Calculated properties

TM predicts that the (110) surface of SrCaPtAu in F-43m (7.6 Å film) has a work function of 2.86 eV.
HSE06 hybrid DFT gives the La4Sn2O(100) surface in I4/mmm (9.6 Å thick layer) a work function of 2.79 eV.
r²SCAN+SOC gives the Zr2WGe2(100) surface in P4/mbm (10.2 Å thick layer) a work function of 3.96 eV.
HSE06 hybrid DFT gives the Ti2Co(101) surface in I4/mmm (11.3 Å thick layer) (remark: doubtful) a work function of 3.01 eV.
TM predicts that tellurium-site iodine (site 1 of 3) in a sheet of Ta2Te3 (1 in every 18 substituted) (remark: doubtful) has a work function of 4.23 eV.
MS-PBEl gives the (11-20) surface of LaPdSi in P63/mmc (8.4 Å film) a work function of 3.59 eV.
r2SCAN meta-GGA predicts that a (10-10)-cut slab of FeGa2Al6 (≈12-Å-thick layer with the outermost Al substituted by In, indices in the ordered crystal's lattice basis) (remark: doubtful) has a work function of 4.32 eV.
r²SCAN+SOC gives the L12 AuCu3(311) surface (4.5 Å thick layer) a work function of 4.75 eV.
HSE06 hybrid DFT gives the Fe4Pt3Ni(110) surface in P4/mmm (5.6 Å thick layer) a work function of 4.75 eV.
r2SCAN meta-GGA predicts that the Sc3RhNi2Sn3(10-10) surface in P-62m (18.8 Å thick layer) has a work function of 3.78 eV.
r2SCAN meta-GGA gives a (101) film of TaAl6 (about 8 Å thick ({771} on the underlying cubic axes), with Ga for the outermost Al) a work function of 4.06 eV.
r²SCAN+SOC gives the (110) surface of TiW3 in Fm-3m (8.9 Å film) a work function of 4.79 eV.